First-principles data

1. Pd2Si (I4/mmm), under +1.5% of biaxial strain in the (001) plane: MS2 density of states within about 0.4 eV of the Fermi level 0.407 states/eV per atom
2. HfC (I4/mmm), Sc substituting for Hf, under +0.5% of biaxial strain in the (001) plane, 25% Sc: GGA-PBE density of states within about 0.4 eV of the Fermi level 0.273 states/eV per atom